DFT results

Mg4VN4 (space group P-43m), -1.2% biaxial strain in the (001) plane
functional: LDA
magnetic moment: 0.11 μB per atom

EuGeN2 (space group P3m1), +2.4% uniaxial strain along [1-100]
functional: GGA-PBEsol
magnetic moment: 1.67 μB per atom

copper cobalt tin sulphide (Cu2CoSnS4) (space group Fmm2), +1% strain applied along the [001] axis
functional: PBE+U
magnetic moment: 0.00 μB per atom

WVSe4, atomically thin sheet
functional: vdW-DF-C09
magnetic moment: 0.12 μB per atom

CaCu5-type LaCo5, +1% strain applied along the [1-100] axis
functional: GGA-PBEsol
magnetic moment: 1.14 μB per atom
measured: unstrained LaCo5 (P6/mmm): saturation moment per atom = 1.21 μB

CoZnO2 (space group Cm)
functional: LDA
magnetic moment: 0.00 μB per atom

goethite (HFeO2) (space group Pnma), +1.5% strain along [100], no Poisson relaxation
functional: GGA-PBE
magnetic moment: 0.00 μB per atom

Ta4MnS8 (space group P63/mmc), applied [1-100]–[11-20] shear of +3%
functional: GGA-PBEsol
remark: not the ground state
magnetic moment: 0.26 μB per atom

CrTiTaN3 (space group P-3m1)
functional: LDA
magnetic moment: 0.32 μB per atom

Na6MnO4 (space group P63mc)
functional: r²SCAN
magnetic moment: 0.46 μB per atom

Mn3Co2Al3 (space group P-6m2), in the Mn3Ir2Al3 lattice
functional: GGA-PBE
magnetic moment: 1.49 μB per atom

rhombohedral perovskite praseodymium orthoaluminate
functional: r²SCAN+rVV10
magnetic moment: 0.40 μB per atom